Relaxed structures from a DFT study of an adlayer of acac on Pt(111)

They can include metastable forms and reference structures, such as a clean host or a free molecule. Learned potentials proposed many of the starting structures, and made any amorphous part.

A slab (C30H42O12Pt100), relaxed in rev-vdW-DF2 with the first 50 atoms held:
184
Lattice="13.9799 0 0 -6.99 12.107 0 0 0 27.5" pbc="T T F"
Pt 0 0 6
Pt 2.796 0 6
Pt 5.592 0 6
Pt 8.388 0 6
Pt 11.184 0 6
Pt -1.398 2.421 6
Pt 1.398 2.421 6
Pt 4.194 2.421 6
Pt 6.99 2.421 6
Pt 9.786 2.421 6
Pt -2.796 4.843 6
Pt 0 4.843 6
Pt 2.796 4.843 6
Pt 5.592 4.843 6
Pt 8.388 4.843 6
Pt -4.194 7.264 6
Pt -1.398 7.264 6
Pt 1.398 7.264 6
Pt 4.194 7.264 6
Pt 6.99 7.264 6
Pt -5.592 9.686 6
Pt -2.796 9.686 6
Pt 0 9.686 6
Pt 2.796 9.686 6
Pt 5.592 9.686 6
Pt 0 1.614 8.283
Pt 2.796 1.614 8.283
Pt 5.592 1.614 8.283
Pt 8.388 1.614 8.283
Pt 11.184 1.614 8.283
Pt -1.398 4.036 8.283
Pt 1.398 4.036 8.283
Pt 4.194 4.036 8.283
Pt 6.99 4.036 8.283
Pt 9.786 4.036 8.283
Pt -2.796 6.457 8.283
Pt 0 6.457 8.283
Pt 2.796 6.457 8.283
Pt 5.592 6.457 8.283
Pt 8.388 6.457 8.283
Pt -4.194 8.878 8.283
Pt -1.398 8.878 8.283
Pt 1.398 8.878 8.283
Pt 4.194 8.878 8.283
Pt 6.99 8.878 8.283
Pt -5.592 11.3 8.283
Pt -2.796 11.3 8.283
Pt 0 11.3 8.283
Pt 2.796 11.3 8.283
Pt 5.592 11.3 8.283
Pt 1.412 0.806 10.543
Pt 7.014 0.795 10.524
Pt 5.568 3.238 10.544
Pt 8.394 3.238 10.507
Pt 1.428 5.635 10.55
Pt 6.961 5.639 10.536
Pt -0.012 8.048 10.532
Pt 8.388 8.055 10.503
Pt -4.178 10.49 10.54
Pt -1.418 10.489 10.544
Pt 1.414 10.502 10.543
Pt 6.988 10.486 10.504
Pt 4.183 0.826 10.559
Pt 9.804 0.823 10.563
Pt 12.552 0.811 10.556
Pt 0.039 3.199 10.552
Pt 2.819 3.257 10.6
Pt 11.203 3.276 10.555
Pt -1.404 5.648 10.552
Pt 9.807 5.658 10.556
Pt -2.784 8.091 10.589
Pt 2.814 8.087 10.554
Pt 5.572 8.072 10.562
Pt 4.182 10.522 10.598
Pt 4.186 5.689 10.653
Pt 5.632 0.005 12.789
Pt -1.389 2.453 12.818
Pt 7.016 2.45 12.773
Pt 9.794 2.483 12.792
Pt -0.013 4.854 12.78
Pt 8.369 4.868 12.798
Pt 1.385 7.287 12.781
Pt 7.009 7.278 12.811
Pt 9.746 7.286 12.814
Pt 0.013 9.698 12.761
Pt 5.637 9.724 12.812
Pt 8.373 9.67 12.787
Pt -4.174 12.08 12.846
Pt 6.988 12.104 12.778
Pt 8.395 0.062 12.857
Pt 1.413 2.42 12.871
Pt 4.23 2.411 12.916
Pt 5.603 4.852 12.894
Pt -1.42 7.266 12.875
Pt 2.822 9.727 12.855
Pt 11.201 0.085 13.016
Pt 2.78 4.902 12.963
Pt 11.153 4.871 13.006
Pt 4.228 7.356 13.038
Pt -2.777 9.713 12.974
O 8.544 0.175 15.036
C 4.221 2.195 14.963
O 1.782 2.29 15.022
O 2.541 9.522 14.975
O -4.571 11.599 15.05
C 10.986 0.042 15.1
H 0.522 4.526 15.055
O 3.071 4.871 15.05
C -2.794 5.033 15.091
O -1.444 7.057 15.052
C 4.109 7.68 15.121
C -2.956 9.819 15.076
H 4.523 1.139 15.164
O 5.696 4.114 15.244
H -0.293 9.088 15.202
H 4.324 11.114 15.336
H 6.666 11.811 15.284
H 9.312 3.087 15.398
H 11.605 4.073 15.448
H 7.351 7.446 15.38
H -2.937 8.762 15.376
C -4.248 10.457 15.447
H 3.97 6.66 15.503
C 2.866 2.212 15.627
C 9.779 5.194 15.632
C 3.029 8.577 15.625
C 9.612 0.166 15.675
C 5.298 3.02 15.654
C -2.01 6.154 15.69
H 0.562 6.178 15.717
C 5.388 8.223 15.73
C 11.966 0.981 15.773
H 7.92 4.162 15.835
C -1.825 10.536 15.787
C 0.836 5.132 15.929
H 6.186 6.2 15.881
O 9.353 6.319 15.906
C 13.341 0.444 16.038
C 8.99 3.965 15.977
C 6.483 7.243 16.031
C -0.531 9.8 16.005
H 0.085 1.261 16.092
C 2.309 5.059 16.089
O 5.488 9.408 16.063
H 0.273 10.535 16.109
O 11.625 2.092 16.182
O -1.982 11.636 16.318
H 6.837 1.804 16.387
H 7.848 10.066 16.434
H -4.956 8.698 16.464
C -5.072 9.79 16.506
C 6.015 2.4 16.827
H 0.32 4.817 16.842
H -0.622 9.227 16.945
H 9.176 3.756 17.048
C 2.571 8.433 17.043
H 6.313 12.023 17.01
C 2.783 1.944 17.105
H 6.83 7.403 17.064
H 1.778 7.668 17.102
C 9.497 0.234 17.175
C -1.949 6.235 17.193
H 3.136 0.913 17.269
H 4.025 5.049 17.335
C 2.939 5.178 17.327
H 5.405 1.695 17.396
H 1.747 2.049 17.447
H 2.16 9.384 17.404
H 9.7 1.27 17.485
H 6.447 3.18 17.466
H -0.962 6.571 17.535
H -2.708 6.969 17.511
H -4.684 10.132 17.485
H 1.496 12.055 17.493
H 3.423 2.626 17.677
H -2.189 5.271 17.661
H 3.386 8.087 17.692
H 3.265 11.706 17.657
C 2.291 5.467 18.575
O 1.103 5.833 18.7
H 4.216 5.249 19.619
C 3.141 5.33 19.831
H 2.825 4.423 20.371
H 2.954 6.183 20.498

A slab (C30H42O12Pt100), relaxed in rev-vdW-DF2 with the first 50 atoms held:
184
Lattice="13.9799 0 0 -6.99 12.107 0 0 0 27.5" pbc="T T F"
Pt 0 0 6
Pt 2.796 0 6
Pt 5.592 0 6
Pt 8.388 0 6
Pt 11.184 0 6
Pt -1.398 2.421 6
Pt 1.398 2.421 6
Pt 4.194 2.421 6
Pt 6.99 2.421 6
Pt 9.786 2.421 6
Pt -2.796 4.843 6
Pt 0 4.843 6
Pt 2.796 4.843 6
Pt 5.592 4.843 6
Pt 8.388 4.843 6
Pt -4.194 7.264 6
Pt -1.398 7.264 6
Pt 1.398 7.264 6
Pt 4.194 7.264 6
Pt 6.99 7.264 6
Pt -5.592 9.686 6
Pt -2.796 9.686 6
Pt 0 9.686 6
Pt 2.796 9.686 6
Pt 5.592 9.686 6
Pt 0 1.614 8.283
Pt 2.796 1.614 8.283
Pt 5.592 1.614 8.283
Pt 8.388 1.614 8.283
Pt 11.184 1.614 8.283
Pt -1.398 4.036 8.283
Pt 1.398 4.036 8.283
Pt 4.194 4.036 8.283
Pt 6.99 4.036 8.283
Pt 9.786 4.036 8.283
Pt -2.796 6.457 8.283
Pt 0 6.457 8.283
Pt 2.796 6.457 8.283
Pt 5.592 6.457 8.283
Pt 8.388 6.457 8.283
Pt -4.194 8.878 8.283
Pt -1.398 8.878 8.283
Pt 1.398 8.878 8.283
Pt 4.194 8.878 8.283
Pt 6.99 8.878 8.283
Pt -5.592 11.3 8.283
Pt -2.796 11.3 8.283
Pt 0 11.3 8.283
Pt 2.796 11.3 8.283
Pt 5.592 11.3 8.283
Pt 9.802 0.838 10.532
Pt -0.032 3.235 10.544
Pt 2.821 3.247 10.542
Pt 5.584 3.249 10.543
Pt 8.39 3.247 10.514
Pt -1.404 5.678 10.546
Pt 1.424 5.66 10.523
Pt 6.974 5.665 10.516
Pt 9.814 5.686 10.542
Pt 0.006 8.097 10.526
Pt 2.821 8.113 10.543
Pt 5.586 8.101 10.541
Pt 8.417 8.089 10.513
Pt -4.157 10.534 10.54
Pt -1.389 10.535 10.55
Pt 1.41 0.803 10.572
Pt 7.01 0.799 10.591
Pt 12.606 0.828 10.574
Pt 4.215 0.856 10.608
Pt 11.162 3.26 10.604
Pt 4.192 5.682 10.591
Pt -2.774 8.117 10.568
Pt 1.438 10.535 10.565
Pt 4.22 10.537 10.582
Pt 6.991 10.515 10.563
Pt 1.427 2.521 12.77
Pt 6.998 2.531 12.789
Pt 9.758 2.578 12.848
Pt 0.036 4.935 12.789
Pt 8.391 4.949 12.776
Pt 1.41 7.345 12.793
Pt 7.041 7.339 12.78
Pt -4.173 7.369 12.846
Pt -5.55 9.744 12.776
Pt 0.07 9.777 12.809
Pt 0.064 0.091 12.931
Pt 2.863 0.103 12.872
Pt 5.719 0.101 12.917
Pt 11.239 0.097 12.86
Pt -1.364 2.528 12.88
Pt 2.796 4.936 12.871
Pt -2.76 4.973 12.925
Pt 5.643 4.961 12.869
Pt 4.216 7.345 12.909
Pt -1.331 7.38 12.861
Pt -2.733 9.784 12.883
Pt 2.817 9.776 12.861
Pt 5.648 9.754 12.87
Pt 8.511 0.107 13.001
Pt 4.228 2.545 12.975
O 9.244 2.108 14.849
C 10.85 0.349 14.864
C 9.372 0.753 14.915
H 1.254 1.945 14.926
O 12.303 2.307 15.033
C -2.732 5.151 15.049
C 4.217 7.496 15.038
C -2.748 9.88 14.976
O -4.242 11.76 15.037
O 6.863 11.892 15.001
C 4.252 2.797 15.054
O 2.65 4.633 15.072
O 5.842 4.602 15.135
O 9.702 7.002 15.124
O 2.808 9.446 15.075
O 5.735 9.369 15.056
O -1.283 7.077 15.165
O -1.379 11.851 15.157
C -4.034 10.55 15.323
H 11.27 4.131 15.436
C 9.967 5.809 15.409
H 4.2 6.479 15.44
C 2.987 8.241 15.392
C 5.444 8.213 15.45
H -2.721 8.857 15.363
H 4.038 11.488 15.362
H 4.156 1.802 15.514
C 5.561 3.423 15.469
C -1.538 5.901 15.509
C 11.59 1.443 15.575
C -1.666 10.703 15.559
C 3.26 3.737 15.68
H 7.485 0.305 15.85
H 7.964 9.914 15.805
H 0.229 4.807 15.933
H 0.962 7.786 15.907
C 8.546 0.094 15.994
C 1.022 1.702 15.984
H 7.436 2.569 15.993
H 1.719 11.117 15.976
C 0.259 0.426 16.06
H 9.152 3.948 16.114
H 7.98 5.305 16.058
H 7.343 7.46 16.058
C -4.996 9.827 16.21
C 9.019 5.026 16.27
C 1.974 7.594 16.294
H -4.719 8.777 16.334
H 0.45 2.523 16.436
H 2.131 6.515 16.381
C 6.446 2.721 16.453
C -0.624 5.225 16.497
C 6.337 7.587 16.487
H 1.943 1.593 16.565
H -0.57 9.195 16.587
H 6.034 1.755 16.763
H 5.963 6.615 16.828
C -1.05 10.159 16.819
H 8.855 0.487 16.981
H -1.114 4.406 17.036
C 11.346 1.611 17.054
H 10.445 2.241 17.16
C 3.159 3.738 17.187
H -0.226 5.967 17.203
H -5.006 10.341 17.188
H 6.585 3.373 17.332
H 9.244 5.258 17.329
H 2.055 8.06 17.293
H 6.431 8.278 17.341
H -0.324 10.851 17.256
H 6.363 11.035 17.271
C 6.906 11.982 17.298
H 12.193 2.119 17.53
H 2.131 3.933 17.517
H -1.849 9.941 17.548
H 11.161 0.651 17.55
H 3.505 2.801 17.638
H 3.797 4.561 17.557
C 0.192 0.469 18.571
O 0.753 1.571 18.757
H 6.345 10.79 19.562
C 6.711 11.799 19.798
H 12.894 0.257 20.29
H -6.442 11.73 20.52

A slab (C30H42O12Pt100), relaxed in rev-vdW-DF2 with the first 50 atoms held:
184
Lattice="13.9799 0 0 -6.99 12.107 0 0 0 27.5" pbc="T T F"
Pt 0 0 6
Pt 2.796 0 6
Pt 5.592 0 6
Pt 8.388 0 6
Pt 11.184 0 6
Pt -1.398 2.421 6
Pt 1.398 2.421 6
Pt 4.194 2.421 6
Pt 6.99 2.421 6
Pt 9.786 2.421 6
Pt -2.796 4.843 6
Pt 0 4.843 6
Pt 2.796 4.843 6
Pt 5.592 4.843 6
Pt 8.388 4.843 6
Pt -4.194 7.264 6
Pt -1.398 7.264 6
Pt 1.398 7.264 6
Pt 4.194 7.264 6
Pt 6.99 7.264 6
Pt -5.592 9.686 6
Pt -2.796 9.686 6
Pt 0 9.686 6
Pt 2.796 9.686 6
Pt 5.592 9.686 6
Pt 0 1.614 8.283
Pt 2.796 1.614 8.283
Pt 5.592 1.614 8.283
Pt 8.388 1.614 8.283
Pt 11.184 1.614 8.283
Pt -1.398 4.036 8.283
Pt 1.398 4.036 8.283
Pt 4.194 4.036 8.283
Pt 6.99 4.036 8.283
Pt 9.786 4.036 8.283
Pt -2.796 6.457 8.283
Pt 0 6.457 8.283
Pt 2.796 6.457 8.283
Pt 5.592 6.457 8.283
Pt 8.388 6.457 8.283
Pt -4.194 8.878 8.283
Pt -1.398 8.878 8.283
Pt 1.398 8.878 8.283
Pt 4.194 8.878 8.283
Pt 6.99 8.878 8.283
Pt -5.592 11.3 8.283
Pt -2.796 11.3 8.283
Pt 0 11.3 8.283
Pt 2.796 11.3 8.283
Pt 5.592 11.3 8.283
Pt 1.414 0.806 10.543
Pt 7.015 0.795 10.524
Pt 5.569 3.238 10.544
Pt 8.396 3.238 10.507
Pt 6.963 5.64 10.535
Pt -0.011 8.048 10.532
Pt 8.39 8.055 10.503
Pt -4.176 10.49 10.54
Pt -1.417 10.489 10.544
Pt 1.415 10.503 10.543
Pt 6.99 10.486 10.504
Pt 4.184 0.826 10.559
Pt 9.806 0.823 10.563
Pt 12.553 0.811 10.556
Pt 0.041 3.199 10.552
Pt 2.821 3.257 10.6
Pt 11.205 3.277 10.555
Pt -1.402 5.648 10.553
Pt 1.43 5.635 10.55
Pt 9.808 5.658 10.556
Pt -2.782 8.091 10.589
Pt 2.816 8.087 10.554
Pt 5.574 8.073 10.561
Pt 4.183 10.523 10.598
Pt 4.188 5.689 10.652
Pt 5.635 0.005 12.789
Pt -1.386 2.454 12.818
Pt 7.02 2.451 12.773
Pt 9.797 2.484 12.793
Pt -0.008 4.855 12.781
Pt 8.373 4.869 12.799
Pt 1.388 7.287 12.781
Pt 7.013 7.278 12.81
Pt 9.749 7.287 12.814
Pt 0.016 9.698 12.761
Pt 5.641 9.725 12.812
Pt 8.376 9.671 12.787
Pt -6.988 12.105 12.778
Pt -4.171 12.08 12.846
Pt 8.398 0.062 12.858
Pt 1.417 2.421 12.872
Pt 4.234 2.412 12.915
Pt 5.608 4.853 12.892
Pt -1.417 7.267 12.876
Pt 2.825 9.728 12.854
Pt 11.205 0.086 13.016
Pt 2.784 4.903 12.963
Pt 11.157 4.871 13.006
Pt 4.232 7.357 13.036
Pt -2.773 9.713 12.974
O 8.549 0.175 15.037
C 4.227 2.194 14.962
O 1.788 2.293 15.024
O 3.082 4.872 15.049
O 2.546 9.522 14.975
O -4.566 11.6 15.05
C 10.991 0.044 15.1
H 0.533 4.537 15.06
C -2.787 5.033 15.091
O -1.435 7.057 15.053
C 4.118 7.683 15.119
C -2.952 9.819 15.077
H 4.527 1.138 15.162
O 5.703 4.113 15.245
H -0.284 9.093 15.196
H 4.329 11.116 15.335
H 6.671 11.811 15.285
H 9.313 3.094 15.399
H 11.61 4.072 15.447
H 7.367 7.458 15.384
H -2.935 8.762 15.377
H 3.982 6.663 15.502
C -4.242 10.459 15.45
C 2.873 2.215 15.627
C 9.788 5.199 15.632
C 3.038 8.579 15.624
C 9.618 0.168 15.675
C 5.307 3.017 15.653
C -1.999 6.151 15.691
H 0.577 6.186 15.726
C 5.398 8.227 15.724
C 11.971 0.983 15.772
H 7.926 4.172 15.842
C -1.819 10.534 15.788
C 0.851 5.14 15.934
H 6.199 6.205 15.866
O 9.365 6.326 15.904
C 13.347 0.447 16.037
C 8.996 3.972 15.98
C 6.494 7.248 16.025
C -0.525 9.798 16.005
H 0.091 1.264 16.085
C 2.324 5.064 16.089
O 5.499 9.414 16.054
H 0.278 10.533 16.119
O 11.63 2.093 16.183
O -1.976 11.634 16.32
H 6.846 1.796 16.377
H 7.856 10.07 16.441
H -4.944 8.706 16.48
C -5.064 9.797 16.514
C 6.027 2.393 16.821
H 0.337 4.823 16.848
H -0.619 9.215 16.939
H 9.186 3.762 17.05
C 2.586 8.44 17.045
H 6.321 12.031 17.01
C 2.792 1.95 17.105
H 6.831 7.401 17.062
H 1.793 7.675 17.109
C 9.502 0.239 17.175
C -1.934 6.226 17.193
H 3.145 0.918 17.271
H 4.045 5.058 17.329
C 2.959 5.186 17.325
H 5.417 1.687 17.391
H 1.757 2.055 17.45
H 2.175 9.391 17.405
H 9.699 1.277 17.483
H 6.464 3.17 17.461
H -0.949 6.571 17.535
H -2.699 6.949 17.518
H -4.676 10.148 17.49
H 1.504 12.055 17.495
H 3.434 2.632 17.674
H -2.161 5.256 17.657
H 3.403 8.095 17.692
H 3.274 11.717 17.659
C 2.317 5.484 18.574
O 1.129 5.846 18.704
H 4.256 5.39 19.607
C 3.179 5.359 19.824
H 2.957 4.396 20.312
H 2.915 6.153 20.535

A slab (C35H49O14Pt100), relaxed in rev-vdW-DF2 with the first 50 atoms held:
198
Lattice="13.9799 0 0 -6.99 12.107 0 0 0 27.5" pbc="T T F"
Pt 0 0 6
Pt 2.796 0 6
Pt 5.592 0 6
Pt 8.388 0 6
Pt 11.184 0 6
Pt -1.398 2.421 6
Pt 1.398 2.421 6
Pt 4.194 2.421 6
Pt 6.99 2.421 6
Pt 9.786 2.421 6
Pt -2.796 4.843 6
Pt 0 4.843 6
Pt 2.796 4.843 6
Pt 5.592 4.843 6
Pt 8.388 4.843 6
Pt -4.194 7.264 6
Pt -1.398 7.264 6
Pt 1.398 7.264 6
Pt 4.194 7.264 6
Pt 6.99 7.264 6
Pt -5.592 9.686 6
Pt -2.796 9.686 6
Pt 0 9.686 6
Pt 2.796 9.686 6
Pt 5.592 9.686 6
Pt 0 1.614 8.283
Pt 2.796 1.614 8.283
Pt 5.592 1.614 8.283
Pt 8.388 1.614 8.283
Pt 11.184 1.614 8.283
Pt -1.398 4.036 8.283
Pt 1.398 4.036 8.283
Pt 4.194 4.036 8.283
Pt 6.99 4.036 8.283
Pt 9.786 4.036 8.283
Pt -2.796 6.457 8.283
Pt 0 6.457 8.283
Pt 2.796 6.457 8.283
Pt 5.592 6.457 8.283
Pt 8.388 6.457 8.283
Pt -4.194 8.878 8.283
Pt -1.398 8.878 8.283
Pt 1.398 8.878 8.283
Pt 4.194 8.878 8.283
Pt 6.99 8.878 8.283
Pt -5.592 11.3 8.283
Pt -2.796 11.3 8.283
Pt 0 11.3 8.283
Pt 2.796 11.3 8.283
Pt 5.592 11.3 8.283
Pt 0.028 3.207 10.539
Pt 2.8 3.215 10.516
Pt 11.188 3.269 10.542
Pt 1.402 5.652 10.518
Pt 4.22 5.675 10.547
Pt 9.801 5.663 10.541
Pt 5.578 8.087 10.538
Pt 8.395 8.068 10.524
Pt -4.168 10.493 10.544
Pt -1.386 10.476 10.54
Pt 1.415 10.488 10.504
Pt 4.189 10.528 10.543
Pt 6.99 10.517 10.529
Pt 1.401 0.8 10.61
Pt 4.209 0.787 10.561
Pt 6.987 0.82 10.565
Pt 9.822 0.818 10.557
Pt 12.581 0.814 10.56
Pt 8.382 3.215 10.556
Pt 5.624 3.254 10.556
Pt -1.415 5.655 10.55
Pt 7.002 5.669 10.569
Pt 0.008 8.032 10.578
Pt 2.798 8.044 10.609
Pt -2.785 8.087 10.597
Pt 2.828 4.844 12.749
Pt 4.206 2.449 12.75
Pt 9.799 2.449 12.817
Pt -1.417 2.466 12.791
Pt 0.01 4.858 12.752
Pt 8.432 4.86 12.81
Pt -4.198 7.335 12.85
Pt 7.014 7.306 12.847
Pt -5.61 9.721 12.771
Pt 0.076 9.684 12.773
Pt 2.84 9.715 12.813
Pt 5.589 9.725 12.782
Pt -1.33 12.086 12.85
Pt 1.447 12.103 12.794
Pt -0.015 0.026 12.889
Pt 2.809 0.022 12.862
Pt 1.399 2.474 12.926
Pt -2.791 4.873 12.947
Pt 5.635 4.856 12.852
Pt -1.364 7.285 12.892
Pt 1.46 7.262 12.944
Pt -2.767 9.72 12.938
Pt 11.188 0.058 12.995
Pt 7.017 2.415 12.956
Pt 4.235 7.283 12.972
H 4.631 1.9 14.725
O 13.791 0.063 15.049
O 1.816 2.433 14.97
O 5.442 4.902 14.972
C -2.965 5.149 15.011
O 1.371 6.696 14.965
O 9.478 6.989 15
C -2.788 9.929 15.017
O -1.137 11.708 14.997
O -4.338 11.779 15.016
C 11.366 0.017 15.08
O 7.151 2.436 15.057
H -0.841 2.976 15.089
H 0.067 4.516 15.118
O -1.433 7.043 15.062
C 4.468 7.121 15.051
O 6.8 7.752 15.075
H 0.494 9.241 15.19
H 2.248 9.252 15.25
C 9.658 5.758 15.256
H 4.168 11.048 15.255
C -4.053 10.634 15.431
H 1.674 11.624 15.353
H 11.073 4.167 15.501
C 5.639 7.957 15.486
H -2.768 8.933 15.48
C 4.764 5.755 15.582
H 3.571 7.494 15.554
C -1.687 10.77 15.6
C 12.722 0.217 15.673
C -0.165 3.601 15.71
C -2.039 6.136 15.66
C 10.298 0.846 15.767
C 4.829 2.119 15.797
H 8.633 3.955 15.812
C 1.352 8.951 15.833
O 10.475 2.035 16.019
C 6.283 2.354 16.026
C 1.106 2.88 15.969
H 7.687 5.474 16.046
C 1.337 7.477 16.017
H 8.63 9.06 16.028
H 4.228 2.983 16.09
C 8.68 5.014 16.102
C 9.069 0.102 16.198
H 4.457 1.279 16.397
H 6.159 9.752 16.544
C -4.919 9.981 16.462
H 8.304 0.781 16.579
C 5.418 8.946 16.596
H 4.393 9.342 16.596
H -0.651 3.866 16.655
H 1.324 9.466 16.799
H -5.715 10.669 16.766
H 3.368 4.875 16.915
C 4.333 5.416 16.974
C -1.344 10.569 17.047
H 2.365 11.487 16.985
C 12.823 0.502 17.143
H 9.038 5.045 17.149
C -2.02 6.159 17.162
H 12.599 1.567 17.321
C 6.778 2.478 17.329
C 1.591 2.671 17.26
H 1.266 5.785 17.284
C 1.311 6.878 17.268
H -1.223 9.503 17.288
H -4.32 9.675 17.335
H -0.437 11.123 17.315
H 2.544 2.152 17.358
H 7.843 2.679 17.441
H 5.061 4.737 17.442
H -0.141 0.302 17.503
H -2.948 6.658 17.496
H -1.155 6.731 17.52
H -2.006 5.151 17.599
H 4.158 6.31 17.585
H 5.556 8.419 17.559
H -2.177 10.961 17.659
H 5.086 12.031 17.711
C 6.015 2.269 18.527
C 0.927 3.026 18.494
O 4.792 2.018 18.576
O -0.184 3.592 18.604
C 1.354 7.541 18.557
O 1.409 8.77 18.749
H 2.743 2.541 19.625
H 7.767 2.824 19.738
H 0.55 5.842 19.66
C 6.79 2.331 19.838
C 1.656 2.617 19.763
H 2.298 6.04 19.791
C 1.346 6.598 19.75
H 1.288 1.622 20.069
H 6.958 1.303 20.197
H 6.184 2.846 20.595
H 1.405 3.318 20.57
H 1.231 7.173 20.676

A slab (C35H49O14Pt100), relaxed in rev-vdW-DF2 with the first 50 atoms held:
198
Lattice="13.9799 0 0 -6.99 12.107 0 0 0 27.5" pbc="T T F"
Pt 0 0 6
Pt 2.796 0 6
Pt 5.592 0 6
Pt 8.388 0 6
Pt 11.184 0 6
Pt -1.398 2.421 6
Pt 1.398 2.421 6
Pt 4.194 2.421 6
Pt 6.99 2.421 6
Pt 9.786 2.421 6
Pt -2.796 4.843 6
Pt 0 4.843 6
Pt 2.796 4.843 6
Pt 5.592 4.843 6
Pt 8.388 4.843 6
Pt -4.194 7.264 6
Pt -1.398 7.264 6
Pt 1.398 7.264 6
Pt 4.194 7.264 6
Pt 6.99 7.264 6
Pt -5.592 9.686 6
Pt -2.796 9.686 6
Pt 0 9.686 6
Pt 2.796 9.686 6
Pt 5.592 9.686 6
Pt 0 1.614 8.283
Pt 2.796 1.614 8.283
Pt 5.592 1.614 8.283
Pt 8.388 1.614 8.283
Pt 11.184 1.614 8.283
Pt -1.398 4.036 8.283
Pt 1.398 4.036 8.283
Pt 4.194 4.036 8.283
Pt 6.99 4.036 8.283
Pt 9.786 4.036 8.283
Pt -2.796 6.457 8.283
Pt 0 6.457 8.283
Pt 2.796 6.457 8.283
Pt 5.592 6.457 8.283
Pt 8.388 6.457 8.283
Pt -4.194 8.878 8.283
Pt -1.398 8.878 8.283
Pt 1.398 8.878 8.283
Pt 4.194 8.878 8.283
Pt 6.99 8.878 8.283
Pt -5.592 11.3 8.283
Pt -2.796 11.3 8.283
Pt 0 11.3 8.283
Pt 2.796 11.3 8.283
Pt 5.592 11.3 8.283
Pt 9.818 0.822 10.549
Pt 0.031 3.217 10.534
Pt 2.801 3.224 10.521
Pt 11.186 3.26 10.524
Pt -1.418 5.661 10.534
Pt 1.407 5.665 10.519
Pt 4.239 5.678 10.54
Pt 9.781 5.66 10.536
Pt 5.577 8.096 10.524
Pt 8.401 8.088 10.505
Pt -4.168 10.506 10.548
Pt -1.39 10.483 10.54
Pt 1.409 10.495 10.5
Pt 1.398 0.805 10.606
Pt 4.212 0.802 10.566
Pt 6.991 0.835 10.558
Pt 12.578 0.813 10.555
Pt 8.376 3.24 10.608
Pt 5.622 3.261 10.563
Pt 7.024 5.641 10.581
Pt -0.008 8.038 10.591
Pt -2.808 8.087 10.62
Pt 2.792 8.05 10.607
Pt 4.198 10.52 10.569
Pt 6.977 10.515 10.553
Pt 0.018 4.879 12.75
Pt 2.843 4.88 12.745
Pt 5.65 0.026 12.846
Pt 8.426 0.022 12.788
Pt 9.802 2.449 12.816
Pt -1.412 2.465 12.776
Pt 4.219 2.489 12.761
Pt 7.018 7.338 12.765
Pt -5.601 9.741 12.781
Pt 0.058 9.71 12.778
Pt 2.806 9.723 12.809
Pt -0.014 0.054 12.885
Pt 2.807 0.056 12.86
Pt 1.402 2.508 12.919
Pt -2.758 4.864 12.861
Pt 5.688 4.931 12.882
Pt -1.381 7.288 12.903
Pt 4.242 7.305 12.939
Pt -4.214 7.375 12.864
Pt -2.756 9.744 12.948
Pt 5.587 9.721 12.859
Pt 11.176 0.059 12.986
Pt 7.029 2.481 12.973
Pt 8.511 4.914 13.006
Pt 1.443 7.282 12.957
H 4.468 2.796 14.739
C 10.834 5.091 14.874
C 9.373 5.568 14.94
O 9.263 6.914 14.876
O 13.781 0.09 15.019
O 1.742 2.459 14.969
O 5.359 5.016 15.029
O 1.368 6.73 14.991
C 4.483 7.255 15.02
C -2.752 9.989 15.028
O -4.322 11.815 15.009
O -1.127 11.789 14.972
O 7.049 2.416 15.069
H -0.957 2.983 15.093
H -0.02 4.509 15.093
O -1.612 6.983 15.054
O 5.658 9.353 15.145
C 4.359 12.084 15.068
H 0.326 9.259 15.181
H 4.116 11.02 15.259
H 1.674 11.634 15.315
H 10.921 4.107 15.359
H 3.534 7.691 15.38
H 2.074 9.284 15.356
C -4.058 10.642 15.373
H -2.694 9 15.505
C 4.631 5.875 15.572
C -2.306 6.1 15.595
C 5.547 8.178 15.553
C -1.698 10.885 15.609
C 12.714 0.135 15.659
H 4.302 1.27 15.666
C 4.684 2.294 15.718
C -0.263 3.605 15.698
C 10.309 0.84 15.757
H 7.463 5.082 15.857
C 1.147 8.968 15.873
O 10.53 2.015 16.04
C 6.143 2.369 16.003
C 0.992 2.856 15.961
H 8.705 3.813 15.978
C 8.533 4.895 15.999
C 1.137 7.49 16.037
H -4.941 8.853 16.13
C 9.045 0.136 16.154
H 7.377 7.359 16.196
H 7.982 10.322 16.204
C -4.978 9.935 16.314
H 8.278 0.843 16.475
H 4.097 2.807 16.483
H -0.75 3.884 16.64
H 3.027 4.946 16.577
C 6.452 7.74 16.666
C 3.952 5.49 16.846
H 1.035 9.472 16.838
H 8.832 5.277 16.994
H 2.293 11.545 16.978
C 12.817 0.274 17.148
C -2.4 6.123 17.092
C -1.446 10.806 17.082
H 2.37 2.022 17.347
C 6.599 2.402 17.326
C 1.432 2.57 17.251
H 0.97 5.776 17.265
C 0.957 6.869 17.262
H 6.03 6.942 17.29
H 6.718 8.603 17.288
H -4.63 10.118 17.348
H -0.497 11.289 17.341
H 12.572 1.314 17.427
H 4.583 4.797 17.422
H 3.652 6.359 17.444
H -3.371 6.577 17.357
H 13.838 0.057 17.482
H 7.662 2.582 17.487
H -2.376 5.111 17.521
H -1.591 6.732 17.512
H -1.46 9.775 17.458
H -2.247 11.383 17.587
H 5.096 11.729 17.651
O 4.595 1.773 18.462
C 5.796 2.121 18.482
C 0.753 2.898 18.483
O -0.361 3.457 18.588
C 0.766 7.509 18.551
O 0.624 8.73 18.746
H 0.085 5.689 19.543
H 2.535 2.281 19.608
C 0.737 6.555 19.735
C 6.498 2.204 19.831
C 1.463 2.467 19.757
H 7.453 2.743 19.788
H 1.75 6.148 19.903
H 0.996 1.535 20.117
H 6.691 1.181 20.191
H 1.3 3.226 20.534
H 5.828 2.682 20.559
H 0.417 7.091 20.635
